Calculated properties

compound & symmetry & theory & result \\
\hline
Sc$_2$SeS$_2$ & Immm & Boltzmann equation in r²SCAN & wave-like tunneling fraction of the lattice thermal conductivity at 300 K calculated with r2SCAN 1.46 %; r2SCAN Boltzmann-transport lattice thermal conductivity anisotropy (highest/lowest direction) at 300 K 1.68; κ$_{lat}$ along the lowest-conductivity axis (T = 300 K, BTE, r²SCAN) 7.47 W m-1 K-1; r2SCAN average phonon linewidth-to-frequency ratio at 300 K 1.3 %; isotropic average of the lattice thermal conductivity tensor at 300 K (Boltzmann transport, r2SCAN meta-GGA) 9.93 W m-1 K-1 \\
Sr$_4$OF$_6$(201) & P4$_2$/nmc & DFT (r2SCAN) & ionization energy 4.58 eV \\
Co$_{13}$Pt$_3$ & P$\bar{6}$m2 & DFT (PBEsol) & mean atomic volume 11.4 Å3/atom \\
Fe6Ga & C2/m & DFT (r2SCAN) & ΔH$_f$ -0.07 eV atom⁻¹ \\